Calculated properties

Formula & Symmetry & Functional & Result \\
\hline
KNaSnS2 & C2/m & r2SCAN + spin-orbit coupling & magnitude of the valence-band spin splitting 0.00 meV; valence-band linear Rashba/Dresselhaus spin-splitting coefficient 0.00 eV Å; spin-orbit-induced spin splitting in the conduction band 0.00 meV; spin-splitting parameter α of the conduction band 0.00 eV Å \\
strontium cadmium fluoride Sr4CdF10 & I4/m & r2SCAN + spin-orbit coupling & magnitude of the valence-band spin splitting 0.00 meV; valence-band linear Rashba/Dresselhaus spin-splitting coefficient 0.00 eV Å; spin-orbit-induced spin splitting in the conduction band 0.00 meV; spin-splitting parameter α of the conduction band 0.00 eV Å \\
CaCu2P4O14 & P-1 & r2SCAN + spin-orbit coupling & magnitude of the valence-band spin splitting 0.00 meV; valence-band linear Rashba/Dresselhaus spin-splitting coefficient 0.00 eV Å; spin-orbit-induced spin splitting in the conduction band 0.00 meV; spin-splitting parameter α of the conduction band 0.00 eV Å \\
C11H17ClO2 & P-1 & r2SCAN + spin-orbit coupling & magnitude of the valence-band spin splitting 0.00 meV; valence-band linear Rashba/Dresselhaus spin-splitting coefficient 0.00 eV Å; spin-orbit-induced spin splitting in the conduction band 0.00 meV; spin-splitting parameter α of the conduction band 0.00 eV Å \\
strontium calcium tin telluride SrCa2Sn3Te6 & C2/m & r2SCAN + spin-orbit coupling & magnitude of the valence-band spin splitting 0.00 meV; valence-band linear Rashba/Dresselhaus spin-splitting coefficient 0.00 eV Å; spin-orbit-induced spin splitting in the conduction band 0.00 meV; spin-splitting parameter α of the conduction band 0.00 eV Å \\
K2LiBaBr5 & Cmc21 & r2SCAN + spin-orbit coupling & magnitude of the valence-band spin splitting 2 meV; valence-band linear Rashba/Dresselhaus spin-splitting coefficient 0.10 eV Å; spin-orbit-induced spin splitting in the conduction band 0.00 meV \\
Cs2TeO2F4 & C2/m & r2SCAN + spin-orbit coupling & magnitude of the valence-band spin splitting 0.00 meV; valence-band linear Rashba/Dresselhaus spin-splitting coefficient 0.00 eV Å; spin-orbit-induced spin splitting in the conduction band 0.00 meV; spin-splitting parameter α of the conduction band 0.00 eV Å \\
lanthanum silver fluoride LaAg2F11 & Ibam & r2SCAN + spin-orbit coupling & magnitude of the valence-band spin splitting 0.00 meV; valence-band linear Rashba/Dresselhaus spin-splitting coefficient 0.00 eV Å; spin-orbit-induced spin splitting in the conduction band 0.00 meV; spin-splitting parameter α of the conduction band 0.00 eV Å \\
Ag10Ge3S11 & P-1 & r2SCAN + spin-orbit coupling & magnitude of the valence-band spin splitting 0.00 meV; valence-band linear Rashba/Dresselhaus spin-splitting coefficient 0.00 eV Å; spin-orbit-induced spin splitting in the conduction band 0.00 meV; spin-splitting parameter α of the conduction band 0.00 eV Å \\
bismuth titanium tantalum oxide Bi7Ti4TaO21 & C2 & r2SCAN + spin-orbit coupling & magnitude of the valence-band spin splitting 1 meV; spin-orbit-induced spin splitting in the conduction band 0.00 meV; spin-splitting parameter α of the conduction band 0.05 eV Å \\
ordered Rb1.5K0.5CeSe3 & C2/m & r2SCAN + spin-orbit coupling & magnitude of the valence-band spin splitting 0.00 meV; valence-band linear Rashba/Dresselhaus spin-splitting coefficient 0.00 eV Å; spin-orbit-induced spin splitting in the conduction band 0.00 meV; spin-splitting parameter α of the conduction band 0.00 eV Å \\
PaFr2OCl5 & I4mm & r2SCAN + spin-orbit coupling & magnitude of the valence-band spin splitting 62 meV; spin-orbit-induced spin splitting in the conduction band 10 meV \\